DFT results

Formula, Functional, Remark, Rate per path of exchange with a surface atom (25 °C) [s⁻¹], Rate per path of exchange with a surface atom (100 °C) [s⁻¹], Rate per path of exchange with a surface atom (250 °C) [s⁻¹], Rate per path of exchange with a surface atom (400 °C) [s⁻¹]
a single Ti adatom on Cu(110) under 1.5% of biaxial tension, transition-state theory on RPBE with r2SCAN+rVV10's prefactor, "not checked against measurements; the adatom is metastable, as it's lower once it enters or rearranges the surface; the prefactor is assumed, and may be tenfold off", 1.6e+09, 7e+09, 3.8e+10, 9.7e+10